When Cr at the Al position (CrAl) in AlRu in No. 221 is calculated with RPBE (remark: not checked against measurements; it's magnetic in only some functionals), the formation energy relative to the most stable Cr site in the extreme Ru-rich limit, where a native defect has zero formation energy is 0.00 eV, the formation energy relative to the most stable Cr site in the extreme Al-rich limit, where a native defect has zero formation energy is 0.46 eV and the formation energy above that of the most favorable Cr site, for chemical potentials at the middle of their allowed range is 0.00 eV.